* Pt2 Si1 in I4/mmm, tetragonal, free-standing 0.7 nm thick (001) film, 5 atomic planes, both outermost planes Si, [110] transport at 300 K: r2SCAN meta-GGA (remark: not checked against measurements) ballistic conductance divided by width (Gb/W) 6.08 G₀/nm, ballistic electrical conductance divided by cross-section area 0.677 ×10¹⁵ S/m², conductance per unit cross section relative to bulk in the ballistic limit 1.26, electrical conductivity normalized to the bulk value for the same constant relaxation time 0.785
* GeS2 with an amorphous structure, one Ne atom, lowest-energy site in one cell, centered 3.33 Å from the nearest atom of the pristine glass, shortest contact Ne–S 3.34 Å: r2SCAN+rVV10 (remark: not checked against measurements; a learned potential made the glass) incorporation energy relative to the isolated gas species (negative if bound) -0.12 eV, zero-point energy (ZPE) contribution to the energy of solution 0.01 eV
* bixbyite In2O3, Ge substituting for In paired with Si substituting for In, charge +2, C1 symmetry, local vibrational mode: the 2nd highest of 5 found about its light atoms, mainly a stretch of O-Si: r2SCAN meta-GGA (remark: its lab check passed, but had no case like this) ν_harm 775 cm^-1, harmonic frequency with the defect's ²⁸Si replaced by ³⁰Si 767 cm^-1, harmonic vibrational frequency with ¹⁸O substituted for ¹⁶O at an O site 1.69 Å from the defect Si atom 752 cm^-1
* the gas-phase protolysis Sc(Me-amd)Cp2 + CH3OH → Sc(CH3O)Cp2 + HMe-amd, HMe-amd: N,N'-dimethylacetamidine, Me-amd: N,N'-dimethylacetamidinate: r2SCAN-D4//ωB97X-D3(BJ) (remark: the same calculation in ωB97M-V missed its lab check on activation energies; the saddle lies below the separated products) ΔH‡ (298 K, singlet path, vs. separated reactants) -19.3 kJ mol⁻¹
* Ca1 Si2 in R-3m, rhombohedral, Cl interstitial paired with the Si vacancy, 6c-site Si vacancy, first neighbor Si at 2.38 Å: r2SCAN meta-GGA point-defect relaxation volume from a 192-site supercell calculation 16.2 Å^3, separation between the defect atom and its nearest Ca neighbour 2.49 Å, separation between the Cl defect and the vacancy center 1.70 Å, QTAIM charge of the Cl defect atom -0.83 e
* reaction Mo(CH2CHCH2)Cp(CO)2* → MoCp(CO)2* + CH2CHCH2* on Mo(321) precovered with 6.6 CO per nm², surface cell area 1.67 nm²: RPBE//rev-vdW-DF2 (remark: an adsorbate's ring lies on the surface, and has nearly left its metal; the barrier may be far too high, as the path may not begin at the reactant's lowest pose; the saddle is mainly another motion than the bond's breaking) reaction barrier measured from the adsorbed reactant 0.52 eV
* 4H-SiC in P6_3mc, hexagonal, F substituting for C paired with Ga substituting for Si, 4H, q = +2, Si site with 4 C at 1.89–1.90 Å and C site with 4 Si at 1.89 Å: r2SCAN meta-GGA (remark: such values missed their lab check) carbon 1s initial-state core-level shift (CLS) in binding energy with respect to the pristine crystal, for the one atom with the lower value among 2 inequivalent types 3.9 Å from the center of the defect 0.94 eV, initial-state chemical shift of the carbon 1s binding energy, referenced to the perfect lattice, for the atom with the higher value of 2 distinct kinds lying 3.9 Å from the centre of the defect 1.02 eV, initial-state C 1s core-level binding energy shift relative to the pristine crystal for an atom 4.0 Å from the defect center 1.08 eV
* alpha-quartz SiO2 in P3_221, trigonal, N substituting for O paired with the Na interstitial, charge -1, spin 1/2, about C1 symmetry, nucleus: O with 2 Si at 1.59 to 1.76 Å and 1 Na at 2.27 Å, 1.76 Å from the atom with the most spin: PBEsol on HSE06 geometries (remark: this charge is never the stable one) ¹⁷O Fermi contact term -162 MHz, ¹⁷O dipolar hyperfine coupling T (A∥ = a_iso + 2T) -14.7 MHz, electric quadrupole interaction constant eQV_zz/h of O-17 -4.60 MHz, site spin magnetisation (Voronoi-cell integration) 0.115 electrons
* Zn diffusion along the coincidence interface of Cu(111) with Ti(0001), matched at 4:3 surface cells, rotated by 30°, Ti strained by -0.6% and -0.6%: RPBE (remark: the same calculation in r2SCAN missed its lab check; an idealized interface; may depend on the cell's width) Em(Zn_i) along [-101], interstitial or interstitialcy 0.49 eV, Em(Zn_i) along [1-21], interstitial or interstitialcy 0.49 eV
* Ca-doped antipolar orthorhombic Pbca HfO2 with 6.25% Ca on the cation sites and 3.12% charge-compensating O vacancies on the O sites, on a (001) polar-phase template at -2% epitaxial strain, in its own energetically favored orientation, one Hf30Ca2O62 quasirandom configuration: DFT-LDA (remark: not checked against measurements) shortest pseudocubic lattice parameter 4.881 Å, intermediate edge length of the pseudocubic cell 5.086 Å, longest pseudocubic lattice parameter 5.205 Å
* cubic GaSb, Si substituting for Sb paired with the Sb vacancy, q = 0, point group C1: HSE06 at r2SCAN's lattice average Si–Ga bond length (4 bonds of the defect Si, 64-site supercell, single k-point) 2.430 Å
* diffusion of the pair of substitutional C and a vacancy on Si sites along the (211) twin boundary in C11b WSi2: r2SCAN meta-GGA (remark: not checked against measurements) diffusion barrier along [1-20] 1.52 eV, diffusion barrier along [21-5] 1.52 eV, migration barrier along the easiest direction, referenced to bulk -0.21 eV
* ordered Hf0.5Zr0.5O2 in Pc, monoclinic, Zn substituting for Hf, polar orthorhombic phase, Hf and Zr in alternate (001) planes, charge -1, spin 1/2, about C1 symmetry, nucleus: O with 2 Hf at 2.02 to 2.22 Å and 1 Zr at 2.17 Å, 2.59 Å from the atom with the most spin: PBEsol on HSE06 geometries (remark: this charge is never the stable one) ¹⁷O Fermi contact term -9.58 MHz, ¹⁷O dipolar hyperfine coupling T (A∥ = a_iso + 2T) -18.1 MHz, electric quadrupole interaction constant eQV_zz/h of O-17 1.69 MHz, site spin magnetisation (Voronoi-cell integration) 0.115 electrons
* reaction Rh(acac)(CO)2* → Rh(CH3C(O)CHC(CH2)O)(CO)2* + H* on Rh(211) precovered with 4.5 Si per nm², 1.78 nm² cell, acac: acetylacetonate: RPBE//rev-vdW-DF2 reaction barrier measured from the adsorbed reactant 0.79 eV, apparent activation barrier, referenced to the gas-phase reactant 0.06 eV, ETS(covered) − ETS(clean), both relative to the gas phase 0.91 eV
* clean GaN(10-10), O atom (in C5HF6O2; bonded to C, and to Ga of the surface; O-C 1.32 Å, O-surface Ga 1.87 Å) of reacted hexafluoroacetylacetone (enol) (split into C5HF6O2 (on Ga and N) and H (on N)), adsorbate coverage of 1.01 per nm²: r2SCAN on r2SCAN+rVV10 geometries (remark: other products may be lower) ground-state Bader charge of O -1.20 e, QTAIM charge of O in the presence of the core hole, including the hole's charge -0.71 e, Bader electrons gained by the adsorbate upon core-hole creation (overestimates the charge transfer) 0.25
* single adsorbed tungsten atom on (111)-oriented iridium strained 3% in biaxial tension: RPBE (remark: not checked against measurements) lowest-barrier direction's hop activation energy 0.671 eV